DFT results

1. Zn2Ni11O13 (zinc nickel oxide) (Immm, orthorhombic): Boltzmann equation in r²SCAN+U (remark: without scattering by spins) mean lattice thermal conductivity at 300 K by the Boltzmann equation in r2SCAN+U 23.34 W/(m K), mean lattice thermal conductivity in r2SCAN+U at 300 K in grains of 20 nm 6.8 W/(m K)
2. Cs5Tl3Ni8Cr12O48 (R3, rhombohedral), temperature: 300: Boltzmann equation in r²SCAN+U (remark: without scattering by spins) mean lattice thermal conductivity at 300 K by the Boltzmann equation in r2SCAN+U 0.78 W/(m K), lattice thermal conductivity in its worst direction at 300 K by the Boltzmann equation in r2SCAN+U 0.76 W/(m K), ratio of the best direction's lattice thermal conductivity to the worst's at 300 K by the Boltzmann equation in r2SCAN+U 1.05
3. Cu3In2AlO6 (copper indium aluminum oxide) (P6_3/mcm, hexagonal), temperature: 300, grain: 50: Boltzmann equation in r²SCAN+U mean lattice thermal conductivity at 300 K by the Boltzmann equation in r2SCAN+U 18.26 W/(m K), lattice thermal conductivity in its worst direction at 300 K by the Boltzmann equation in r2SCAN+U 17.38 W/(m K), ratio of the best direction's lattice thermal conductivity to the worst's at 300 K by the Boltzmann equation in r2SCAN+U 1.15, mean width of the phonons, as a share of their frequency, at 300 K by the Boltzmann equation in r2SCAN+U 1.38 %, share of the lattice thermal conductivity that is tunnelling between modes at 300 K by the Boltzmann equation in r2SCAN+U 1.98 %, mean lattice thermal conductivity in r2SCAN+U at 300 K in grains of 50 nm 6.5 W/(m K)
4. Cu6SnO8 (copper tin oxide) (Fm-3m, cubic), temperature: 300, grain: 50: Boltzmann equation in r²SCAN+U (remark: without scattering by spins) mean lattice thermal conductivity at 300 K by the Boltzmann equation in r2SCAN+U 12.66 W/(m K), lattice thermal conductivity in its worst direction at 300 K by the Boltzmann equation in r2SCAN+U 12.66 W/(m K), ratio of the best direction's lattice thermal conductivity to the worst's at 300 K by the Boltzmann equation in r2SCAN+U 1.00, mean lattice thermal conductivity in r2SCAN+U at 300 K in grains of 50 nm 5.3 W/(m K)
5. GdCuO2 (gadolinium copper oxide) (R-3m, rhombohedral), temperature: 300, grain: 50: Boltzmann equation in r²SCAN+U (remark: without scattering by spins) mean lattice thermal conductivity at 300 K by the Boltzmann equation in r2SCAN+U 19.17 W/(m K), lattice thermal conductivity in its worst direction at 300 K by the Boltzmann equation in r2SCAN+U 18.67 W/(m K), ratio of the best direction's lattice thermal conductivity to the worst's at 300 K by the Boltzmann equation in r2SCAN+U 1.08, mean lattice thermal conductivity in r2SCAN+U at 300 K in grains of 50 nm 6.3 W/(m K)
6. Cu3AuO2 (copper gold oxide) (R-3m, rhombohedral), temperature: 300: Boltzmann equation in r²SCAN+U mean lattice thermal conductivity at 300 K by the Boltzmann equation in r2SCAN+U 2.68 W/(m K), lattice thermal conductivity in its worst direction at 300 K by the Boltzmann equation in r2SCAN+U 2.02 W/(m K), ratio of the best direction's lattice thermal conductivity to the worst's at 300 K by the Boltzmann equation in r2SCAN+U 1.50, mean width of the phonons, as a share of their frequency, at 300 K by the Boltzmann equation in r2SCAN+U 4.25 %, share of the lattice thermal conductivity that is tunnelling between modes at 300 K by the Boltzmann equation in r2SCAN+U 7.37 %
7. ZnNi3O4 (zinc nickel oxide) (Pm-3m, cubic), temperature: 300, grain: 20: Boltzmann equation in r²SCAN+U (remark: without scattering by spins) mean lattice thermal conductivity at 300 K by the Boltzmann equation in r2SCAN+U 28.56 W/(m K), lattice thermal conductivity in its worst direction at 300 K by the Boltzmann equation in r2SCAN+U 28.56 W/(m K), ratio of the best direction's lattice thermal conductivity to the worst's at 300 K by the Boltzmann equation in r2SCAN+U 1.00, mean lattice thermal conductivity in r2SCAN+U at 300 K in grains of 20 nm 7.0 W/(m K)
8. MnFeO2 (P-4m2), temperature: 300: Boltzmann equation in r²SCAN+U (remark: without scattering by spins) mean lattice thermal conductivity at 300 K by the Boltzmann equation in r2SCAN+U 9.07 W/(m K), lattice thermal conductivity in its worst direction at 300 K by the Boltzmann equation in r2SCAN+U 7.90 W/(m K), ratio of the best direction's lattice thermal conductivity to the worst's at 300 K by the Boltzmann equation in r2SCAN+U 1.22
9. CrBO3 (R-3c, rhombohedral), temperature: 300: Boltzmann equation in r²SCAN+U (remark: without scattering by spins) mean lattice thermal conductivity at 300 K by the Boltzmann equation in r2SCAN+U 49.46 W/(m K), lattice thermal conductivity in r2SCAN+U at 300 K in the worst direction 46.4 W/(m K), ratio of the best direction's lattice thermal conductivity to the worst's at 300 K by the Boltzmann equation in r2SCAN+U 1.10
10. LiCrO2 (Fd-3m), temperature: 300, grain: 20: Boltzmann equation in r²SCAN+U (remark: without scattering by spins) mean lattice thermal conductivity at 300 K by the Boltzmann equation in r2SCAN+U 13.40 W/(m K), lattice thermal conductivity in its worst direction at 300 K by the Boltzmann equation in r2SCAN+U 13.40 W/(m K), ratio of the best direction's lattice thermal conductivity to the worst's at 300 K by the Boltzmann equation in r2SCAN+U 1.00, mean lattice thermal conductivity in r2SCAN+U at 300 K in grains of 20 nm 4.6 W/(m K)
11. CsTlTi4V6O24 (R-3, rhombohedral), temperature: 300: Boltzmann equation in r²SCAN+U mean lattice thermal conductivity at 300 K by the Boltzmann equation in r2SCAN+U 1.25 W/(m K), lattice thermal conductivity in its worst direction at 300 K by the Boltzmann equation in r2SCAN+U 1.23 W/(m K), ratio of the best direction's lattice thermal conductivity to the worst's at 300 K by the Boltzmann equation in r2SCAN+U 1.05, mean width of the phonons, as a share of their frequency, in r2SCAN+U at 300 K 5.8 %, share of the lattice thermal conductivity that is tunnelling between modes in r2SCAN+U at 300 K 68 %
12. Mg2TiCl6 (magnesium titanium chloride) (P-31m, trigonal), temperature: 300, grain: 20: Boltzmann equation in r²SCAN+U+rVV10 (remark: without scattering by spins) mean lattice thermal conductivity at 300 K by the Boltzmann equation in r2SCAN+U 6.06 W/(m K), lattice thermal conductivity in its worst direction at 300 K by the Boltzmann equation in r2SCAN+U 1.37 W/(m K), ratio of the best direction's lattice thermal conductivity to the worst's at 300 K by the Boltzmann equation in r2SCAN+U 6.15, mean lattice thermal conductivity in r2SCAN+U with dispersion forces at 300 K in grains of 20 nm 2.9 W/(m K)
13. CdMnAlF7 (cadmium manganese aluminum fluoride) (P2_1/m, monoclinic), temperature: 300: Boltzmann equation in r²SCAN+U (remark: without scattering by spins) mean lattice thermal conductivity at 300 K by the Boltzmann equation in r2SCAN+U 2.15 W/(m K), lattice thermal conductivity in r2SCAN+U at 300 K in the worst direction 1.55 W/(m K), ratio of the lattice thermal conductivity in r2SCAN+U at 300 K in the best direction to that in the worst 1.8
14. Mn2TiO6 (manganese titanium oxide) (P-31m, trigonal), temperature: 300: Boltzmann equation in r²SCAN+U (remark: without scattering by spins) mean lattice thermal conductivity at 300 K by the Boltzmann equation in r2SCAN+U 16.02 W/(m K), lattice thermal conductivity in its worst direction at 300 K by the Boltzmann equation in r2SCAN+U 14.35 W/(m K), ratio of the best direction's lattice thermal conductivity to the worst's at 300 K by the Boltzmann equation in r2SCAN+U 1.17
15. CuBe4CoO6 (P-3m1), temperature: 300, grain: 1000: Boltzmann equation in r²SCAN+U mean lattice thermal conductivity at 300 K by the Boltzmann equation in r2SCAN+U 124.65 W/(m K), lattice thermal conductivity in its worst direction at 300 K by the Boltzmann equation in r2SCAN+U 43.45 W/(m K), ratio of the best direction's lattice thermal conductivity to the worst's at 300 K by the Boltzmann equation in r2SCAN+U 3.80, mean width of the phonons, as a share of their frequency, at 300 K by the Boltzmann equation in r2SCAN+U 0.29 %, share of the lattice thermal conductivity that is tunnelling between modes at 300 K by the Boltzmann equation in r2SCAN+U 0.40 %, mean lattice thermal conductivity in grains of 1000 nm at 300 K by the Boltzmann equation in r2SCAN+U 106.26 W/(m K)
16. LaTiSbO6 (P6_322, hexagonal), temperature: 300: Boltzmann equation in r²SCAN+U mean lattice thermal conductivity at 300 K by the Boltzmann equation in r2SCAN+U 6.97 W/(m K), lattice thermal conductivity in its worst direction at 300 K by the Boltzmann equation in r2SCAN+U 6.73 W/(m K), ratio of the best direction's lattice thermal conductivity to the worst's at 300 K by the Boltzmann equation in r2SCAN+U 1.05, mean width of the phonons, as a share of their frequency, at 300 K by the Boltzmann equation in r2SCAN+U 1.53 %, share of the lattice thermal conductivity that is tunnelling between modes at 300 K by the Boltzmann equation in r2SCAN+U 3.81 %